DFT results

r²SCAN+rVV10 predicts that a loss peak (mostly the O-H stretch of OH bonded to two Hf) in the infrared difference spectrum (after less before, reacting groups only, field normal to the surface, 20 cm-1 line width) of the step O-H* + HfCl4 → O-HfCl3* + HCl on hydroxylated (001) surface of monoclinic HfO2 with 7.6 bridging OH groups per nm² (1.1 nm² cell) (remark: not checked against measurements; the product may have lower forms) has an infrared intensity lost (per cell, as that of one line of the same height) of 16 km/mol.

r²SCAN+rVV10 gives a loss peak (mostly the O-H stretch of OH bonded to Si; the higher in wavenumber of 2 such) in the infrared difference spectrum (after less before, reacting groups only, field normal to the surface, 20 cm-1 line width) of the step O-H* + SiH2I2 → O-SiH2I* + HI on a-SiO2 terminated by OH at an areal density of 4.1 nm⁻² (1.5 nm² cell) (remark: not checked against measurements; one small patch, and a learned potential made the glass; the product may have lower forms) an infrared intensity lost (per cell, as that of one line of the same height) of 60 km/mol.